{"compound": "Nb3Au", "space_group": "Pm-3n", "method": "HSE06+D3", "spin moment of Nb [μB]": 0.24}
{"compound": "hexagonal Co3Nb", "space_group": "No. 186", "method": "vdW-DF2", "spin moment of Nb [μB]": 0.27, "spin moment of Co [μB]": 1.42}
{"compound": "Mn2Nb Laves phase", "method": "AM05", "spin moment of Nb [μB]": 0.00, "spin moment of Mn [μB]": 0.00}
{"compound": "C14 Laves phase NbFe2", "space_group": "P63/mmc", "method": "r²SCAN", "spin moment of Nb [μB]": 0.28, "spin moment of Fe [μB]": 2.60}
{"compound": "Cr3Si-type triniobium aluminide", "method": "AM05", "spin moment of Nb [μB]": 0.00}
{"compound": "cubic Laves phase Cr2Nb", "method": "r²SCAN0", "spin moment of Nb [μB]": 1.62, "spin moment of Cr [μB]": 2.84}
{"compound": "half-Heusler niobium iron antimonide", "method": "GGA-PBE", "spin moment of Nb [μB]": 0.00, "spin moment of Fe [μB]": 0.00}
{"compound": "GaNb4S8", "space_group": "F-43m", "method": "BLYP", "spin moment of Nb [μB]": 0.00}
{"compound": "C15 NbCo2", "space_group": "Fd-3m", "method": "r²SCAN+D3", "spin moment of Nb [μB]": 0.28, "spin moment of Co [μB]": 1.58}